DFT results

PbMgFeH₆ (F4̄3m), at a pressure of 4 GPa
functional: GGA-PBEsol
unit cell dimension a: 6.769 Å
crystallographic density D_x: 6.283 g/cc
avg. NN distance r_NN: 1.767 Å
shortest H–neighbor distance in the first coordination shell: 1.587 Å
largest H–ligand distance in the first coordination shell: 1.587 Å
dilatation ΔV/V: -5.350 %

YGaAl₂O₆ (R3), ordered R3 structure with 100% unlike-atom pairs
functional: GGA-PBE
mean atomic volume: 10.3 A^3/atom